crystal & space group & system & method & result \\
\hline
mullite-type Bi$_2$Al$_4$O$_9$ & - & S$_{\mathrm{O}}$ center (site 2 of 4), 1 in 18 & r2SCAN & unit-cell parameter a 7.642 Å; lattice parameter b 8.467 Å; lattice parameter c 5.764 Å; mean distance between the dopant and its 2 nearest neighbours 2.309 Å; relative change in volume per atom 4.136 % \\
thortveitite-type indium disilicate & - & Ti$_{\mathrm{In}}$ center, 1 in 8 & r2SCAN & unit-cell parameter a 6.627 Å; lattice parameter b 8.610 Å; lattice parameter c 4.690 Å; mean distance between the dopant and its 6 nearest neighbours 2.081 Å; relative change in volume per atom -1.084 % \\
Al16 Ni7 Ti6 & Fm-3m & Zn$_{\mathrm{Al}}$ center (12-fold site), 1 in 16 & r2SCAN & unit-cell parameter a 11.73 Å; mean distance between the dopant and its 12 nearest neighbours 2.660 Å; relative change in volume per atom -0.192 % \\
Fe1 Nb6 Sn2 & P31m & Sb$_{\mathrm{Sn}}$ center, 1 in 6 & r2SCAN & unit-cell parameter a 7.428 Å; lattice parameter c 3.424 Å; mean distance between the dopant and its 9 nearest neighbours 2.852 Å; relative change in volume per atom -0.086 % \\
Pd3Ge & I4/mcm & Cu substituting for Pd (13-fold site), 1 in 24 & r2SCAN & unit-cell parameter a 5.426 Å; lattice parameter c 8.041 Å; mean distance between the dopant and its 13 nearest neighbours 2.776 Å; relative change in volume per atom -0.589 % \\
Ti4MoBi & C2/m & Pb substituting for Bi, 1 in 6 & r2SCAN & unit-cell parameter a 10.23 Å; lattice parameter b 3.449 Å; lattice parameter c 6.360 Å; mean distance between the dopant and its 14 nearest neighbours 3.074 Å; relative change in volume per atom -0.162 % \\
Al2 In5 Sb7 & Cm & Ga$_{\mathrm{In}}$ center (site 1 of 5), 1 in 15 & r2SCAN & unit-cell parameter a 7.866 Å; lattice parameter b 4.542 Å; lattice parameter c 26.11 Å; mean distance between the dopant and its 4 nearest neighbours 2.669 Å; relative change in volume per atom -0.911 % \\
stannite Cu2ZnGeS4 & I-42m & As substituting for Ge, 1 in 5 & HSE06 & unit-cell parameter a 5.322 Å; lattice parameter c 10.76 Å; mean distance between the dopant and its 4 nearest neighbours 2.353 Å; relative change in volume per atom 0.775 % \\
beta-Si3N4 & P63/m & Au substituting for Si, 1 in 18 & HSE06 & unit-cell parameter a 7.557 Å; lattice parameter c 2.927 Å; mean distance between the dopant and its 4 nearest neighbours 2.030 Å; relative change in volume per atom 1.728 % \\
ordered W$_{0.5}$Mo$_{0.5}$STe & - & Se$_{\mathrm{S}}$ center (next to 1 Mo and 2 W) in a sheet, 1 in 12 & r2SCAN & unit-cell parameter a 3.372 Å; lattice parameter b 5.843 Å; vertical distance between the top and bottom atoms 3.541 Å; mean distance between the dopant and its 3 nearest neighbours 2.568 Å; areal strain based on area per atom 0.345 % \\
S1 Te1 W1 & Imm2 & - & r2SCAN+D3(BJ) & unit-cell parameter a 3.348 Å; lattice parameter b 27.17 Å; lattice parameter c 5.733 Å; crystal density 8.750 g cm⁻³; mean nearest-neighbour distance 2.503 Å; mean spacing of neighbouring layers 6.792 Å \\
Pt2 S2 Te4 Zr1 & P3m1 & I$_{\mathrm{S}}$ center (site 2 of 2), 1 in 8 & r2SCAN+rVV10 & unit-cell parameter a 3.873 Å; lattice parameter c 17.46 Å; mean distance between the dopant and its 3 nearest neighbours 2.796 Å; relative change in volume per atom 3.700 % \\
ordered TaW$_{0.5}$Mo$_{0.5}$S$_4$ & P3m1 & Se$_{\mathrm{S}}$ center (site 6 of 8), 1 in 32 & r2SCAN+D3(BJ) & unit-cell parameter a 3.250 Å; lattice parameter c 24.61 Å; mean distance between the dopant and its 3 nearest neighbours 2.539 Å; relative change in volume per atom 0.381 % \\
N1 Ti4 & Pm-3m & F$_{\mathrm{N}}$ center, 12.5% F & r2SCAN & unit-cell parameter a 4.166 Å; mean distance between the dopant and its 6 nearest neighbours 2.150 Å; relative change in volume per atom 0.544 % \\
ordered Ba$_{0.75}$Ca$_{0.25}$Mg & P4/mmm & Mn$_{\mathrm{Mg}}$ center (9-fold site), 1 in 16 & r2SCAN & unit-cell parameter a 4.253 Å; lattice parameter c 17.18 Å; mean distance between the dopant and its 9 nearest neighbours 3.550 Å; relative change in volume per atom -0.655 % \\
ordered Ta$_{1.5}$Nb$_{1.5}$WC$_2$ & P3m1 & B$_{\mathrm{C}}$ center (next to 3 Nb and 3 W), 1 in 16 & r2SCAN & unit-cell parameter a 3.107 Å; lattice parameter c 19.50 Å; mean distance between the dopant and its 6 nearest neighbours 2.185 Å; relative change in volume per atom 0.274 % \\
Co5 Cu3 Ni4 & Cm & - & PBEsol & unit-cell parameter a 9.170 Å; lattice parameter b 2.458 Å; lattice parameter c 11.71 Å; crystal density 9.383 g cm⁻³; mean nearest-neighbour distance 2.427 Å; ∠(a, c) of the conventional cell 105.1 ° \\
Pb6 S1 Se2 Te3 & P3m1 & - & r2SCAN & unit-cell parameter a 4.470 Å; lattice parameter c 21.89 Å \\
Al1 Ge1 Ni1 & F-43m & Co$_{\mathrm{Ni}}$ center, 1 in 8 & r2SCAN & unit-cell parameter a 5.588 Å; mean distance between the dopant and its 8 nearest neighbours 2.400 Å; relative change in volume per atom -0.163 % \\
ordered PbS$_{0.25}$Se$_{0.5}$Te$_{0.25}$ & R3m & Sb$_{\mathrm{Pb}}$ center (next to 3 Se and 3 Te), 1 in 16 & r2SCAN & unit-cell parameter a 4.393 Å; lattice parameter c 43.05 Å; mean distance between the dopant and its 6 nearest neighbours 3.086 Å; relative change in volume per atom -0.016 % \\
ordered In$_{0.5}$Ga$_{0.5}$Se & P3m1 & - & r2SCAN+D3(BJ) & unit-cell parameter a 3.881 Å; lattice parameter c 16.51 Å \\
LiCoSO4F & P-1 & - & r2SCAN & unit-cell parameter a 5.160 Å; lattice parameter b 5.412 Å; lattice parameter c 7.196 Å \\
Co3 Ni1 Pd4 & P-6m2 & Ag$_{\mathrm{Pd}}$ center (site 2 of 2), 6.25% Ag & PBEsol & unit-cell parameter a 2.648 Å; lattice parameter c 16.86 Å; mean distance between the dopant and its 12 nearest neighbours 2.691 Å; relative change in volume per atom 0.383 % \\
RbKMg2Bi2 & P4mm & Ca substituting for K, 1 in 4 & r2SCAN & unit-cell parameter a 4.915 Å; lattice parameter c 8.732 Å; mean distance between the dopant and its 9 nearest neighbours 3.512 Å; relative change in volume per atom 0.634 % \\
ordered Zr$_{0.5}$Ti$_{0.5}$PtSi & P-4m2 & - & r2SCAN & unit-cell parameter a 4.235 Å; lattice parameter c 5.995 Å \\
AuCu2Zn & Pmm2 & Ag substituting for Zn, 1 in 8 & r2SCAN & unit-cell parameter a 2.772 Å; lattice parameter b 3.573 Å; lattice parameter c 5.530 Å; mean distance between the dopant and its 12 nearest neighbours 2.741 Å; relative change in volume per atom 0.971 % \\
Br3 In1 Tl1 & R3 & - & r2SCAN & unit-cell parameter a 8.018 Å; lattice parameter c 19.75 Å \\
Heusler MnCo$_2$Ge & - & Mg$_{\mathrm{Ge}}$ center, 1 in 8 & PBEsol & unit-cell parameter a 5.659 Å; mean distance between the dopant and its 8 nearest neighbours 2.507 Å; relative change in volume per atom 0.304 % \\
ordered Hf$_{0.875}$Ti$_{0.125}$C & C2/m & Nb$_{\mathrm{Hf}}$ center (site 4 of 4), 1 in 14 & r2SCAN & unit-cell parameter a 11.26 Å; lattice parameter b 6.498 Å; lattice parameter c 5.628 Å; mean distance between the dopant and its 6 nearest neighbours 2.266 Å; relative change in volume per atom -0.755 % \\
Ba1 Ca3 Ir1 & R-3m & K$_{\mathrm{Ba}}$ center, 1 in 7 & r2SCAN & unit-cell parameter a 8.040 Å; lattice parameter c 9.846 Å; mean distance between the dopant and its 12 nearest neighbours 4.007 Å; relative change in volume per atom 0.111 % \\
rhombohedral double perovskite Ba$_2$BiTaO$_6$ & - & Mo$_{\mathrm{Bi}}$ center, 1 in 4 & r2SCAN & unit-cell parameter a 6.015 Å; lattice parameter c 14.62 Å; mean distance between the dopant and its 6 nearest neighbours 2.187 Å; relative change in volume per atom -3.202 % \\
ordered AlAs$_{0.75}$Sb$_{0.25}$ & I-42m & Bi$_{\mathrm{Sb}}$ center, 1 in 4 & r2SCAN & unit-cell parameter a 5.818 Å; lattice parameter c 11.59 Å; mean distance between the dopant and its 4 nearest neighbours 2.673 Å; relative change in volume per atom 0.469 % \\